Simulation summary

1. PbTa4O11 in R32: DFT-r2SCAN formation energy per atom -2.92 eV atom⁻¹
2. Gd2Mg3Ni2 in Cmmm: DFT-r2SCAN magnetic moment 0.00 μB per atom
3. Cs2ScInBr6 in R-3, #148: r2SCAN+rVV10 volume per atom 36.8 Å^3/atom
4. Cd2(PO4)(OH) in P-1, #2: DFT-r2SCAN H-site V_zz 4.05 ×10²¹ V/m², H-site field-gradient asymmetry parameter 0.02, magnitude of the H quadrupole coupling constant 0.280 MHz, highest H NQR frequency 0.211 MHz, P-site V_zz -1.21 ×10²¹ V/m², P-site field-gradient asymmetry parameter 0.26
5. Sc3AlO in Cmcm, #63: DFT-r2SCAN elastic stiffness constant C44 88.5 GPa, elastic stiffness constant C55 76.0 GPa, elastic stiffness constant C66 83.5 GPa
6. SrAlO(BO3) in Pccn: DFT-HSE06 calculated E_g (direct) 6.06 eV, calculated E_gap with SO coupling 6.04 eV
7. Mn2Ni3Ga in P-3m1: DFT-r2SCAN mean Bader basin volume V_Bader of Mn 10.8 Å^3, mean Bader basin volume V_Bader of Ni 13.0 Å^3, mean Bader basin volume V_Bader of Ga 12.6 Å^3
8. BaIn4Se7 in Pmn21, #31: r2SCAN+rVV10 nearest-neighbour bond length d(In–Se) 2.55 Å, nearest-neighbour bond length d(Ba–Se) 3.47 Å
9. NaTlNpS3 in P21/m, #11: r2SCAN+rVV10 absolute local spin moment on Np including SOC 2.73 Bohr magnetons
10. SrZrF6 in Fm-3m: DFT-r2SCAN m_e* 5.10 m_0
11. C29H32N4O4 in I-4, #82: r2SCAN+rVV10 C 2p electron count per atom (filled states) 2.7, DOS-weighted average of E − E_VBM over occupied C 2p states -5.52 eV, H 1s electron count per atom (filled states) 0.6, DOS-weighted average of E − E_VBM over occupied H 1s states -6.54 eV, O 2p electron count per atom (filled states) 4.2, DOS-weighted average of E − E_VBM over occupied O 2p states -5.06 eV
12. CaBi3 in Cmcm, #63: r2SCAN+rVV10 interband imaginary permittivity ε″ at 0.5 eV 122, interband imaginary permittivity ε″ at 0.75 eV 66, interband imaginary permittivity ε″ at 1 eV 36, interband imaginary permittivity ε″ at 1.25 eV 24, interband imaginary permittivity ε″ at 1.5 eV 20, interband imaginary permittivity ε″ at 2 eV 16